First-principles data

Within PBE, intermetallic MnFeCo6 (P4/mmm) (biaxially strained by -1.6% in the (110) plane) (remark: doubtful) is found to have a net spin moment of 0.9 μ_B/atom.

Within PET-OMAD-S (machine-learned potential), SnGe4Si (C2) (shear strain of +1.8% between the [100] and [010] directions) is found to have a strain energy E_s of 1.030 meV atom⁻¹ and a shearing stress (τ) of 0.850 GPa.

LiReSbBi (I4/mmm) was studied in PBEsol, where its net spin moment equals 0.0 μ_B/atom.

PbGe2C (P3m1) (under an applied pressure of 4 GPa) was studied in r2SCAN+rVV10, where its unit-cell edge length a equals 3.185 angstrom, its c-axis lattice parameter equals 8.341 angstrom, its ρ equals 8.259 g cm⁻³, its nearest-neighbor distance averaged over all atoms equals 2.202 angstrom, its minimum first-shell distance around Pb equals 2.425 angstrom and its maximum first-shell bond length around lead equals 2.425 angstrom.